According to harmonic transition-state theory on RPBE//rev-vdW-DF2, the decomposition SiOCH3* ⟶ CH3O* + Si* over Si-terminated NbSi2(10-12) has a log10 of the forward rate constant in s⁻¹ at 200 °C of -0.3, a log10 of the forward rate constant in s⁻¹ at 300 °C of 1.7, a log10 of the forward rate constant in s⁻¹ at 400 °C of 3.2 and a log10 k_b (s⁻¹ per site, unit coverages) at 300 °C of 3.7.
According to a collision-limit estimate on r2SCAN-D4//PBE0-D3(BJ), the gas-phase reaction Zn(iPr-amd)2 → Zn(iPr-amd) + iPr-amd (iPr-amd: N,N'-diisopropylacetamidinato) (remark: not checked against measurements) has a log10 k_∞ (s⁻¹), upper bound, 200 °C of -17.9, a log10 k_∞ (s⁻¹), upper bound, 300 °C of -11.0 and a log10 k_∞ (s⁻¹), upper bound, 400 °C of -6.1.
According to ωB97M-V//ωB97X-D3(BJ), the gas-phase abstraction Ru(dmbd)(CO)3 + CH3 → Ru(CH3C(CH2)C(CH2)CH2)(CO)3 + CH4 (dmbd: 2,3-dimethylbutadiene) (remark: this method missed its lab check on activation energies) has a H(TS) − H(separated reactants) at 298 K on the doublet (S = 1/2) surface of 43.3 kJ/mol.
At the rev-vdW-DF2 level, the reaction Si3H8* → SiH3SiHSiH3* + H* on Si/Ti-terminated C54-TiSi2(131) (axes a < b < c) (remark: this method missed its lab check; it probably has a faster way to split) shows an activation barrier relative to the adsorbed reactant of 0.12 eV and an apparent activation energy relative to the gas-phase reactant of -2.11 eV.
According to BEEF-vdW on rescaled rev-vdW-DF2 geometries, substitutional C at the Si site 0.7 Å below the Si/Ti-terminated TiSi(210) surface (axes b < c < a) (remark: the same calculation in rev-vdW-DF2 missed its lab check on pure metals) has a ΔE_sub for C replacing Si, with μ(C) = E(CH4, gas) − 2 E(H2, gas) and μ(Si) = E(solid Si) per atom of 3.20 eV and a seg. energy (ref. like site at depth 5.0 Å, negative favors this site) of 0.16 eV.
At the transition-state theory with Eckart tunneling on r2SCAN-D4//ωB97X-D3(BJ) level, the homogeneous gas reaction in which RhCl(PF3)2 and SiH2Cl2 swap ligands to yield RhH(PF3)2 and SiHCl3 (remark: not checked against measurements; overstated, as the saddle lies below the reactants) shows a log₁₀[k_∞(100 °C)/(cm³ molec⁻¹ s⁻¹)] of -11.2, a log₁₀[k_∞(200 °C)/(cm³ molec⁻¹ s⁻¹)] of -10.9, a log₁₀[k_∞(300 °C)/(cm³ molec⁻¹ s⁻¹)] of -11.4 and a log₁₀[k_∞(400 °C)/(cm³ molec⁻¹ s⁻¹)] of -12.0.
According to r2SCAN+rVV10, the etch step (*Si)(*SiH)2SiH + HF(g) → (*SiH)2SiHF + *SiH (HF breaking the Si-Si back bond) on H-covered Si(110) with one adatom bound to each topmost Si (cell area 1.25 nm²) has a Si-F distance at the transition state (a bond that the reaction forms) of 1.99 Å, a Si-H distance at the transition state (a bond that the reaction forms) of 1.96 Å, a scissile F–H bond length in the transition structure of 1.03 Å, a TS bond distance of the Si–Si bond cleaved in the reaction of 2.93 Å and a lower limit of the transition-state imaginary vibrational frequency of 365 1/cm.
At the ωB97M-V/C-PCM//B3LYP-D4 with no outer waters level, the reaction [Fe(H2O)6]³⁺ + CH4N2S ⇌ [Fe(CH4N2S)(H2O)5]³⁺ + H2O in aqueous solution (ligand, in any protonation state: thiourea) (remark: the same calculation in ωB97M-V/SMD missed its lab check) shows a log10 of the association constant at 25 °C of 6.3.
At the rev-vdW-DF2 on r2SCAN+rVV10 geometries level, the reaction B-O + H2O → B-OH + H-O of one molecule with one B-O bond in BPSG dielectric containing three boron and two phosphorus atoms per 14 silicon atoms (represented by Si28B6P4O75) (at a representative 1.38 Å B–O bond, attacked B coordinated by 3 O, leaving O by 1 B and 1 P, B–O–P angle 142°) (remark: the same calculation in r2SCAN+rVV10 missed its lab check on reaction energies; the glass is a bond-switching model) shows an E(product) − E(empty glass) − E(free molecule) of -0.25 eV.
At the rev-vdW-DF2 level, CH2 adsorbed on Ir(111) precovered with 13.6 F per nm² (1.03 nm² cell) shows a net Bader charge of the adsorbate of 0.32 e, a change in work function due to adsorption of -0.50 eV and a highest harmonic vibrational frequency of the adsorbate of 3073 1/cm.
According to r2SCAN meta-GGA, a Ti vacancy in a stack of monoclinic HfO2(001) between Ti3AlC(001) electrodes (4.1 Å inside the electrode from interface 1, at a site bonded to 4 Al + 2 C, 7.5×10¹³ per cm²) (remark: one site in one model; far spins add noise; not checked against measurements) has a formation energy at the electrode's Fermi level (against hcp Ti) of 3.22 eV.
According to HSE06//r2SCAN+rVV10, hydroxylated rutile SnO2(110), with 4.7 terminal OH and 4.7 bridging OH per nm², after replacing 2.3 OH per nm² by Cl (1.29 nm² supercell) (remark: sensitive to the slab's thickness) has a change in vacuum level on surface modification, aligned to the potential in the slab interior of 0.51 eV.
According to ωB97X-D3(BJ), the product complex of the gas-phase protolysis Ru(EtCp)2 + HCl → Ru(EtCp)Cl + EtCpH (singlet; EtCpH: 1-ethylcyclopentadiene) has a Ru-C internuclear distance for the bond broken in going from reactants to products of 2.11 Å, a Ru–C Mayer BO (bond cleaved in the reaction) of 2.33, a H-Cl internuclear distance for the bond broken in going from reactants to products of 2.45 Å, a H–Cl Mayer BO (bond cleaved in the reaction) of 0.00, a ruthenium–chlorine distance for the bond that the reaction forms of 2.41 Å and a Mayer bond order of the new Ru–Cl bond made by the reaction of 0.75.
At the r2SCAN meta-GGA level, Ga-site Ag (Ag_Ga) in β-gallium(III) oxide (space group C2/m) (6-fold O-coordinated Ga site, mean distance 2.00 Å, total magnetic moment 2 μB for q = 0 and 1 μB for q = -1) (remark: the host also self-traps holes; from an extrapolated curve; such barriers missed their lab check, and real ones can be far lower) shows a hole capture barrier E_b (classical, CCD, initial charge state q = -1) of 0.27 eV.
At the transition-state theory on optB88-vdW//r2SCAN+rVV10 level, (dimethylamino)trimethylsilane adsorbed on wurtzite CoO(0001) with 5.7 bridging OH per nm² (a model of cobalt's native oxide) (1.40 nm² cell, gas at 10 Pa) (remark: not checked against measurements; this method nearly closes the oxide's gap) shows a common logarithm of the fraction of sites occupied by the intact molecule at equilibrium at 250 °C, disregarding reactions of -5.8.
At the r2SCAN + a Boltzmann size-effect model level, orthorhombic Al6Re (space group Cmcm) ((100)-oriented single crystal, current direction [010], completely diffuse boundary scattering at the surfaces) (remark: not checked against measurements; its bulk resistivity comes from a calculation that missed its lab check) shows a resistivity at 295 K for a film thickness of 5 nm of 62.3 μΩ·cm, a resistivity at 295 K for a film thickness of 10 nm of 50.8 μΩ·cm and a resistivity at 295 K for a film thickness of 20 nm of 45.0 μΩ·cm.
At the r2SCAN meta-GGA level, an O atom (bonded to 2 Ga and 1 Zn; 2.89 Å from the defect) at an O vacancy holding one H (charge -1; as H on metal; the missing O was bonded to 3 Ga; nearest metals Ga at 1.4 Å, In at 2.1 Å, Zn at 2.4 Å, Ga at 3.3 Å and Ga at 3.4 Å) in In-Ga-Zn oxide (amorphous, 1:3:2 metal atomic ratio) (remark: such values missed their lab check; a learned potential made the glass; metals trap two of the electrons, and in HSE06 such forms are almost never as stable as charge +1) shows a ¹⁷O quadrupole coupling C_Q (eQV_zz/h) of 5.14 MHz and an asymmetry η_Q of the quadrupole coupling tensor of 0.48.
According to HSE06 hybrid DFT, the vacancy-vacancy pair (V_O–V_O) in monoclinic HZO (space group Pc) (polar orthorhombic phase, Hf and Zr in alternate (001) planes, charge +1, spin 1/2, on the O site with 1 Hf and 2 Zr at a mean 2.11 Å and the O site with 2 Hf and 2 Zr at a mean 2.19 Å, about C1 symmetry, nucleus: Zr with 6 O at 2.10 to 2.21 Å, with the most spin) (remark: the isotropic part lacks core polarization) has a ⁹¹Zr dipolar hyperfine term T (A∥ = a_iso + 2T) of -14.4 MHz.
According to r2SCAN + T-matrix and Boltzmann transport, a substitutional H dopant (H_C) in cubic carbon (space group Fd-3m) (1 × 10²⁰ defects per cm³ in the -1 charge state, 2 unpaired spins each, hydrogen displaced from the lattice site on relaxation, excluding scattering by free carriers) (remark: this method missed its lab check on dopants that give free carriers; leaves out scattering by the defect's spin or reorientation) has an average rate of phonon scattering by defects at 4 THz of 0.38 ns⁻¹, an average rate of phonon scattering by defects at 6 THz of 2.0 ns⁻¹, an average rate of phonon scattering by defects at 8 THz of 7.2 ns⁻¹, an average rate of phonon scattering by defects at 12 THz of 59 ns⁻¹, an average rate of phonon scattering by defects at 16 THz of 170 ns⁻¹ and an average rate of phonon scattering by defects at 24 THz of 110 ns⁻¹.
At the B3LYP-D4/C-PCM level, aqueous-phase Si–N bond breaking by H2SO4 in silicon nitride modeled by the Si(NH2)3-N(SiH3)2 cluster (associative route in 1 M pre-associated etchant with 3 extra explicit solvent waters) (remark: this method missed its lab check; probably overstates the barrier, as another protonated group would leave first; ωB97M-V's Si-N barriers are far below those from measured etch rates) shows an increase in Gibbs energy at 25 °C across the pair of points setting the barrier in ωB97M-V of 75.8 kJ/mol.
At the rev-vdW-DF2 level, CH2N(a) → HCN(a) + H(a) on the Co(0001) facet (remark: not checked against measurements) shows a reaction energy for separately adsorbed reactants and products of -0.21 eV.
At the B3LYP-D4/C-PCM level, the first transition state in the aqueous cleavage of the Hf-O bond of Hf(OH)3-OZr(OH)3 (a cluster model of doped or mixed HfO2) by H3PO4 (3 further explicit waters, etchant at 1 mol/L, a path on which the metal first binds the new group; at this point: Hf-O forms) shows an internuclear distance of the scissile Hf–O bond to the leaving group of 1.963 Å, an unsigned wavenumber of the imaginary mode of 55 1/cm, a Hf···O distance for the bond being formed of 3.306 Å and a bond angle between the attacking and departing groups of 79 °.
At the r2SCAN+rVV10//rev-vdW-DF2 level, CH2C adsorbed on the Si-precovered (13.0 nm⁻²), Ni/Si-terminated (111) surface of NiSi (supercell area of 1.16 nm²) (remark: the same calculation in rev-vdW-DF2 missed its lab check on clean surfaces) shows a reaction energy of formation from gaseous CH4 and gaseous H2 of 2.45 eV and a change in adsorption energy relative to the clean surface (positive = weaker binding) of 0.51 eV.
According to r2SCAN meta-GGA, cleavage on the (0001) plane of hexagonal zirconium diboride (space group P6/mmm) (AlB2 structure, interlayer spacing of 1.78 Å at the cleavage plane before separation, one face Zr-terminated and the other B-terminated) has a dangling-bond density of the as-cut surface of 69.0 per nm² and a constrained (uniaxial-strain) modulus M normal to the plane of 441 GPa.